DFT results

formula, symmetry, functional, result
Zr5Ni4Al, P4/m, DFT-r2SCAN, per-axis rms displacement of Zr atoms from equilibrium at 0 K 0.039 Å; per-axis rms displacement of Ni atoms from equilibrium at 0 K 0.046 Å; per-axis rms displacement of Al atoms from equilibrium at 0 K 0.052 Å
MnSnTeO6, P321, r2SCAN+U, per-axis rms displacement of Mn atoms from equilibrium at 0 K 0.043 Å; per-axis rms displacement of Sn atoms from equilibrium at 0 K 0.030 Å; per-axis rms displacement of Te atoms from equilibrium at 0 K 0.028 Å; per-axis rms displacement of O atoms from equilibrium at 0 K 0.054 Å
Ca2VO4Cl, Pbcm, DFT-r2SCAN, per-axis rms displacement of Ca atoms from equilibrium at 0 K 0.051 Å; per-axis rms displacement of V atoms from equilibrium at 0 K 0.038 Å; per-axis rms displacement of O atoms from equilibrium at 0 K 0.061 Å; per-axis rms displacement of Cl atoms from equilibrium at 0 K 0.061 Å
SrGaH5, Pnma, DFT-r2SCAN, per-axis rms displacement of Sr atoms from equilibrium at 0 K 0.047 Å; per-axis rms displacement of Ga atoms from equilibrium at 0 K 0.051 Å; per-axis rms displacement of H atoms from equilibrium at 0 K 0.156 Å
Ba(OH)2·3H2O, Pnma, r2SCAN+rVV10, per-axis rms displacement of Ba atoms from equilibrium at 0 K 0.041 Å; per-axis rms displacement of O atoms from equilibrium at 0 K 0.073 Å; per-axis rms displacement of H atoms from equilibrium at 0 K 0.132 Å
zeolite Li-ABW (LiAlSiO4·H2O), -, DFT-r2SCAN, per-axis rms displacement of Li atoms from equilibrium at 0 K 0.082 Å; per-axis rms displacement of Al atoms from equilibrium at 0 K 0.044 Å; per-axis rms displacement of H atoms from equilibrium at 0 K 0.166 Å; per-axis rms displacement of Si atoms from equilibrium at 0 K 0.042 Å; per-axis rms displacement of O atoms from equilibrium at 0 K 0.064 Å
triclinic H6LaO6P3, P-1, DFT-r2SCAN, per-axis rms displacement of La atoms from equilibrium at 0 K 0.036 Å; per-axis rms displacement of H atoms from equilibrium at 0 K 0.143 Å; per-axis rms displacement of P atoms from equilibrium at 0 K 0.055 Å; per-axis rms displacement of O atoms from equilibrium at 0 K 0.069 Å
cubic F3InV, Pm-3m, r2SCAN+U, per-axis rms displacement of In atoms from equilibrium at 0 K 0.060 Å; per-axis rms displacement of V atoms from equilibrium at 0 K 0.041 Å; per-axis rms displacement of F atoms from equilibrium at 0 K 0.078 Å
Ba2ZnS3, Pnma, r2SCAN+rVV10, per-axis rms displacement of Ba atoms from equilibrium at 0 K 0.039 Å; per-axis rms displacement of Zn atoms from equilibrium at 0 K 0.047 Å; per-axis rms displacement of S atoms from equilibrium at 0 K 0.054 Å
InSbSe2, R-3m, r2SCAN+rVV10, per-axis rms displacement of In atoms from equilibrium at 0 K 0.048 Å; per-axis rms displacement of Sb atoms from equilibrium at 0 K 0.047 Å; per-axis rms displacement of Se atoms from equilibrium at 0 K 0.048 Å
monoclinic GaO4Ta, C2/m, DFT-r2SCAN, per-axis rms displacement of Ga atoms from equilibrium at 0 K 0.036 Å; per-axis rms displacement of Ta atoms from equilibrium at 0 K 0.026 Å; per-axis rms displacement of O atoms from equilibrium at 0 K 0.055 Å
orthorhombic AgNbS3, Cmcm, DFT-r2SCAN, per-axis rms displacement of Ag atoms from equilibrium at 0 K 0.057 Å; per-axis rms displacement of Nb atoms from equilibrium at 0 K 0.033 Å; per-axis rms displacement of S atoms from equilibrium at 0 K 0.047 Å
orthorhombic GdIS, Pmmn, r2SCAN+rVV10, per-axis rms displacement of Gd atoms from equilibrium at 0 K 0.037 Å; per-axis rms displacement of S atoms from equilibrium at 0 K 0.052 Å; per-axis rms displacement of I atoms from equilibrium at 0 K 0.051 Å
orthorhombic CuIrS4Si, Imma, DFT-r2SCAN, per-axis rms displacement of Cu atoms from equilibrium at 0 K 0.047 Å; per-axis rms displacement of Ir atoms from equilibrium at 0 K 0.026 Å; per-axis rms displacement of Si atoms from equilibrium at 0 K 0.047 Å; per-axis rms displacement of S atoms from equilibrium at 0 K 0.043 Å
rock-salt NTi, -, DFT-r2SCAN, per-axis rms displacement of Ti atoms from equilibrium at 0 K 0.039 Å; per-axis rms displacement of N atoms from equilibrium at 0 K 0.049 Å
YAM (Al2O9Y4), -, DFT-r2SCAN, per-axis rms displacement of Y atoms from equilibrium at 0 K 0.035 Å; per-axis rms displacement of Al atoms from equilibrium at 0 K 0.042 Å; per-axis rms displacement of O atoms from equilibrium at 0 K 0.056 Å
In4SnSe8, R3m, r2SCAN+rVV10, per-axis rms displacement of In atoms from equilibrium at 0 K 0.044 Å; per-axis rms displacement of Sn atoms from equilibrium at 0 K 0.042 Å; per-axis rms displacement of Se atoms from equilibrium at 0 K 0.045 Å
tetragonal Bi2Hf2Ni4Sb2Zr, I-42m, DFT-r2SCAN, per-axis rms displacement of Hf atoms from equilibrium at 0 K 0.029 Å; per-axis rms displacement of Zr atoms from equilibrium at 0 K 0.034 Å; per-axis rms displacement of Ni atoms from equilibrium at 0 K 0.040 Å; per-axis rms displacement of Bi atoms from equilibrium at 0 K 0.030 Å; per-axis rms displacement of Sb atoms from equilibrium at 0 K 0.033 Å
rhombohedral Ca2O8SrV2, R-3, DFT-r2SCAN, per-axis rms displacement of Sr atoms from equilibrium at 0 K 0.049 Å; per-axis rms displacement of Ca atoms from equilibrium at 0 K 0.050 Å; per-axis rms displacement of V atoms from equilibrium at 0 K 0.039 Å; per-axis rms displacement of O atoms from equilibrium at 0 K 0.063 Å
rhombohedral BBrN2Sr2, R-3m, DFT-r2SCAN, per-axis rms displacement of Sr atoms from equilibrium at 0 K 0.044 Å; per-axis rms displacement of B atoms from equilibrium at 0 K 0.062 Å; per-axis rms displacement of N atoms from equilibrium at 0 K 0.064 Å; per-axis rms displacement of Br atoms from equilibrium at 0 K 0.050 Å
orthorhombic Cu2O5Sr2, Pbam, DFT-r2SCAN, per-axis rms displacement of Sr atoms from equilibrium at 0 K 0.039 Å; per-axis rms displacement of Cu atoms from equilibrium at 0 K 0.037 Å; per-axis rms displacement of O atoms from equilibrium at 0 K 0.061 Å
BaZn2O3, Immm, DFT-r2SCAN, per-axis rms displacement of Ba atoms from equilibrium at 0 K 0.037 Å; per-axis rms displacement of Zn atoms from equilibrium at 0 K 0.041 Å; per-axis rms displacement of O atoms from equilibrium at 0 K 0.060 Å
rhombohedral ordered Cs0.5Na0.5GaH4, R-3, DFT-r2SCAN, per-axis rms displacement of Cs atoms from equilibrium at 0 K 0.055 Å; per-axis rms displacement of Na atoms from equilibrium at 0 K 0.084 Å; per-axis rms displacement of Ga atoms from equilibrium at 0 K 0.061 Å; per-axis rms displacement of H atoms from equilibrium at 0 K 0.172 Å
tetragonal Si4Ti5, P41212, DFT-r2SCAN, per-axis rms displacement of Ti atoms from equilibrium at 0 K 0.040 Å; per-axis rms displacement of Si atoms from equilibrium at 0 K 0.046 Å